Calculated properties

[r2SCAN+rVV10] adsorbed W(CO)₆ on β-Si₃N₄(0001) with surface densities of 6.0 nm⁻² NH₂ and 6.0 nm⁻² NH, undissociated, 0.67 molecules/nm² (remark: at best metastable, as a reacted form is lower in r2SCAN+rVV10): surface deformation energy = 0.01 eV, adsorbate contribution to the deformation energy = 0.01 eV, adsorbate-surface interaction energy relative to the deformed fragments = -0.45 eV, nonlocal dispersion component of E_ads = -0.32 eV
[ωB97M-V//ωB97X-D3(BJ)] gaseous MnBr(CO)5, name: bromopentacarbonylmanganese: energy change of the anion on relaxation from the neutral geometry = -0.88 eV
[PBEsol + non-self-consistent spin-orbit coupling on rescaled r2SCAN geometries] IrAl (Pm3̄m, no. 221), isolated [110] wire in vacuum, 0.49 nm in diameter,, wire stoichiometry Al₃Ir₃, 6 atoms in the 1D unit cell, temperature 300 K, axial current flow (remark: not checked against measurements; functionals differ widely on its moments; its moments gain little, and may vanish with more k-points; very sensitive to the Fermi level): Sharvin conductance at a Fermi-level offset of -0.2 eV = 2.22 G₀, Sharvin conductance at a Fermi-level offset of -0.1 eV = 2.13 G₀, Sharvin conductance at a Fermi-level offset of +0.1 eV = 2.49 G₀, Sharvin conductance at a Fermi-level offset of +0.2 eV = 2.44 G₀
[PBEsol on rescaled r2SCAN geometries] cobalt disilicide (Fm3̄m, no. 225), freestanding (110) thin film (t = 0.75 nm), 4-atomic-layer slab, ordered H adsorption on the top side at a coverage of 5 × 10¹⁴ atoms/cm² (remark: not checked against measurements): hydrogen adsorption energy ΔE_ads per adatom (referenced to ½ H₂, negative if favorable, without zero-point correction) = -0.44 eV
[r2SCAN+rVV10] clean (100) surface of TiN, full inhibitor layer of (diethylamino)trimethylsilane (bound by SiMe3(NEt2) → SiC7H18N* + ½ H2), 1.7 molecules per nm² in a 1.78 nm² surface cell (remark: this layer may not form): mean surface-adsorbate C-Ti bond length = 2.19 angstrom, mean surface-adsorbate N-Ti bond length = 2.59 angstrom, mean charge of a molecule's largest adsorbed fragment from Bader analysis = -0.61 e, change in cell dipole moment relative to the uninhibited surface, positive with the positive end outward = 0.01 e Å
[harmonic transition-state theory on optB88-vdW//rev-vdW-DF2] CH₂OH(ads) → CH₂(ads) + OH(ads) on TaSi₂(101̄2) with Si termination (remark: the same calculation in rev-vdW-DF2 missed its lab check on barriers): lg(k_fwd/s⁻¹) at 200 °C = 5.8, lg(k_fwd/s⁻¹) at 300 °C = 7.2, lg(k_fwd/s⁻¹) at 400 °C = 8.1
[B2GP-PLYP-D3(BJ)//ωB97X-D3(BJ)] gas-phase ion-pair formation e⁻ + SeH(OMe) → SeH⁻ + OCH3⁺ (rearranged) + e⁻ (remark: not checked against measurements): thermochemical threshold E_th(0 K) = 7.22 eV
[DD-RSH-CAM] rhombohedral molybdenum disulfide, Re_Mo (remark: this charge state isn't settled): nearest-neighbor Re-S distance (charge state -1) = 2.33 angstrom, Re displacement from the ideal lattice site, charge state -1 = 0.23 angstrom
[PBE0-D3(BJ) on r2SCAN+rVV10 geometries] amorphous SiO2 with one OH group to six Si (modelled as Si36O75H6), reaction Si-OH + HF → Si-F + H2O of one molecule with one Si-OH bond, mean over 3 typical bonds (remark: barely checked against measurements; the glass is a bond-switching model; probably about 0.2 eV too low, to judge by coupled cluster on molecules; at some sites a higher saddle may lie on the way): barrier height ΔE‡ relative to the infinitely separated molecule and glass = 0.75 eV, ΔE‡ relative to the molecule's lowest minimum beside the bond = 1.20 eV
[HSE06 on r2SCAN geometries] amorphous InGaZnO₄ generated with a cooling rate of 3 K/ps, O atom (bonded to 2 Ga and 1 Zn; 3.73 Å from the defect) at interstitial H (charge -1; as H on metal; nearest metals In at 1.8 Å, Ga at 1.9 Å, Ga at 2.5 Å, Ga at 2.8 Å and In at 3.8 Å) (remark: such values missed their lab check; a learned potential made the glass; usually not the lowest form at this charge; includes a lasting rearrangement of the glass): C_Q(¹⁷O) = 3.24 MHz
[r²SCAN] amorphous ternary oxide containing gallium and zinc in a mole ratio of 1 to 1, O atom (bonded to 2 Ga and 1 Zn; 3.00 Å from the defect) at an O vacancy (charge 0; the missing O was bonded to 1 Ga and 3 Zn; nearest metals Zn at 1.5 Å, Ga at 1.7 Å, Zn at 1.8 Å, Zn at 2.5 Å and Ga at 3.3 Å) (remark: not checked against measurements; a learned potential made the glass; with the core hole its sign may differ): O 1s binding energy shift in the initial-state approximation, relative to the O mean in the pristine film = 0.05 eV, defect-induced initial-state shift in the O 1s binding energy of the same atom = -0.11 eV
[HSE06 on r2SCAN+rVV10 geometries] Al₀.₇₅Sc₀.₂₅N:La (4.17 cat%), layered hexagonal structure with the layers fixed flat, fully relaxed Al₃₄Sc₁₂La₂N₄₈ supercell, one special quasi-random structure (remark: this method missed its lab check): calculated energy gap (counting any defect levels) = 3.04 eV
[RPBE//rev-vdW-DF2] the reaction Ru(dmbd)(CO)2* → Ru(dmbd)(CO)* + CO* on Ru/Si-terminated CsCl-type RuSi(110), dmbd: 2,3-dimethylbutadiene (remark: this method puts whole depositions too far uphill): reaction energy relative to isolated adsorbed species, without coadsorbate interactions = -0.71 eV
[CCSD(T)//ωB97X-D3(BJ)] the gas-phase dissociative electron attachment e⁻ + Si2H5 → SiH3SiH⁻ + H (remark: not checked against measurements): thermochemical threshold E_th(0 K) = 1.40 eV
[r2SCAN-D4//ωB97X-D3(BJ)] gas-phase dissociation BMe2(iPr) → BMe(iPr) + CH3 (remark: not checked against measurements): bond dissociation energy (BDE) at 0 K = 4.07 eV
[PBEsol + defect scattering theory] ScAl (Pm3̄m, no. 221), v_Al (remark: not checked against measurements): dρ_0/dc (c → 0) = 11.3 μΩ cm per at.%
[r2SCAN ΔSCF on r2SCAN+rVV10 geometries] bare Ru(0001) slab, Ga atom (in C2H5Ga; bonded to C, and to 3 Ru of the surface) of reacted GaEt3 (split into C2H5Ga (on Ru) and 2 × C2H5 (on Ru)), adsorption density 0.99 nm⁻² (remark: not checked against measurements; other products may be lower): core-level Ga 2p3/2 binding-energy shift (relative to Ga bonded to 3 C in gaseous GaEt3, after adding the adsorbate-free surface's work function) = -1.79 eV, initial-state part of the Ga 2p3/2 shift (relative to Ga bonded to 3 C in gaseous GaEt3, after adding the adsorbate-free surface's work function) = 1.39 eV, final-state (screening) part of the Ga 2p3/2 shift (relative to Ga bonded to 3 C in gaseous GaEt3, after adding the adsorbate-free surface's work function) = -3.18 eV
[GGA-PBEsol] titanium disilicide (Fddd, no. 70), C54 phase, b < a < c, uniaxial tension along [001], all other stress components relaxed (remark: past the first instability in r2SCAN): true stress at 10% tensile strain = 25.7 GPa, true stress at 12.5% tensile strain = 28.0 GPa, true stress at 15% tensile strain = 29.5 GPa, true stress at 17.5% tensile strain = 30.8 GPa, true stress at 20% tensile strain = 31.7 GPa, true stress at 22.5% tensile strain = 31.8 GPa
[r2SCAN+rVV10 with PBEsol's Born charges and ε∞] rutile TiO2 with 2 Y for Ti and 1 O vacancy in 8 formula units, lowest arrangement found, (001) film at +2% biaxial strain, space group Imm2, the ideal rutile cell's axes a ≤ b, single domain at 0 K and fixed strain (remark: this method missed its lab check; undoped rutile TiO2 comes out much too soft): lowest principal value of the static dielectric constant κ = 13.5, intermediate principal value of the static permittivity tensor = 39.3, ε_static (largest eigenvalue) = 58.2
[detailed balance with unit sticking on rev-vdW-DF2] N(CH3)3 adsorbed on Al-terminated θ-CuAl2(001) (remark: this method missed its lab check on binding energies): log10(k_des/s⁻¹) at 200 °C = 7.3, log10(k_des/s⁻¹) at 300 °C = 8.9, log10(k_des/s⁻¹) at 400 °C = 10.0
[r2SCAN+rVV10] monoclinic (P21/c) HfO2 with V on 6.25% of the cation sites and N on 3.12% of the anion sites, stress-free, one quasi-random Hf30V2O62N2 cell (remark: not checked against measurements): average high-frequency dielectric constant ε_∞ = 4.79
[r2SCAN+rVV10] aniline adsorbed on amorphous SiO2 with 4.1 OH per nm², undissociated, 0.69 molecules/nm² (remark: one small patch, and a learned potential made the glass; the surface is metastable, as it has a lower form): surface deformation energy = 0.20 eV, adsorbate contribution to the deformation energy = 0.02 eV, adsorbate-surface interaction energy relative to the deformed fragments = -1.35 eV, nonlocal dispersion component of E_ads = -0.47 eV
[rev-vdW-DF2] WO₂(C₂H₅)Cl(a) → WO₂(C₂H₄)Cl(a) + H(a) on the W(110) facet (remark: this method puts whole depositions too far uphill): reaction energy relative to isolated adsorbed species, without coadsorbate interactions = -0.84 eV
[rev-vdW-DF2//r2SCAN+rVV10] Mo(110) with 8.0×10¹⁴ cm⁻² F adsorbed on the terrace, etch step *MoOF2 + *F → MoOF3(g) (the Mo is an adatom, and takes F from the terrace), surface unit cell of 1.12 nm² (remark: not checked against measurements; the open-shell product is less sure): E_a,overall (largest rise from any state to a later one, incl. desorption) = 3.66 eV